DFT results

formula, case, method, remark, result
uncovered (0001) face of ruthenium, "band of the bend of NH bonded to N and two Ru (the higher in wavenumber of 2 such; one mode per cell) at the reacting site after the step N2H4 → NHNH2* + H* (N2H4 dissociates at a bond to H), simulation cell of 1.0 nm²", rev-vdW-DF2, not checked against measurements; the product may have lower forms, infrared band strength per cell for out-of-plane polarisation 0.0 km/mol
"aqueous conversion of [Si(H2SiO4)(H3SiO4)(OH)2]⁻ (tetrahedral, singlet, ligand bound by 2 O, protonated at O ×5) to [SiO(H3SiO4)2(OH)]⁻ (tetrahedral, singlet, ligand bound by 2 O, protonated at O ×6)", "balanced by liquid water; ligand, in any protonation state: silicate", r2SCAN-D4/SMD//B3LYP-D4 with no outer waters, not checked against measurements, ΔG° at 25 °C 14.5 kJ/mol